formula & case & theory & result \\
\hline
bromine-terminated Si(001)-2×1 surface & neutral Al atom on Si's site, 2.36 nm² slab cell & r2SCAN+rVV10 & average bond length between an Al atom in the sixth atomic layer and its host neighbors 2.42 Å; average Al bond length to host neighbours, layer 9 2.42 Å; mean host–Al bond length for substitutional Al in the top atomic layer, minus that site's Br 2.42 Å \\
clean cation-polar (A) InP(111)-2×2 surface & neutral Al atom on In's site, 1.80 nm² slab cell & r2SCAN+rVV10 & mean bond distance from Al in the top atomic layer to neighbouring host atoms 2.35 Å; average aluminum–host bond length (aluminum in the third atomic layer) 2.39 Å; ⟨d(Al–host)⟩, layer 5 2.40 Å \\
GaAs (110) (clean surface, in-plane strain −3.0%) & neutral Al atom on Ga's site, 1.27 nm² slab cell & r2SCAN+rVV10 & mean bond distance from Al in the top atomic layer to neighbouring host atoms 2.40 Å; average bond length between Al in the second atomic layer and its host neighbors 2.44 Å; average aluminum–host bond length (aluminum in the third atomic layer) 2.42 Å; mean length of the Al atom's bonds to the host in the fourth atomic layer 2.42 Å; average bond length between an Al atom in the sixth atomic layer and its host neighbors 2.42 Å \\